DFT results

## 3C-silicon carbide, Co_C defect, charge +2, 1 unpaired electron, Co relaxed off the site, like an interstitial beside a vacancy
HSE06 results
remark: from a small supercell, whose images affect the defect strongly; rough, as a distortion around the defect is nearly unstable
stretching force constant between Co and C (the 2 nearest C among the neighbors of Co and of its starting site): 5.3 eV/Å²
stretching force constant between Co and Si (the 2 nearest Si among the neighbors of Co and of its starting site): 11.9 eV/Å²
stretching force constant between Co and Si (the 3rd nearest Si among the neighbors of Co and of its starting site): 10.3 eV/Å²
stretching force constant between Co and C (the 3rd nearest C among the neighbors of Co and of its starting site): 5.3 eV/Å²
stretching force constant between Co and Si (the 4th nearest Si among the neighbors of Co and of its starting site): -1.9 eV/Å²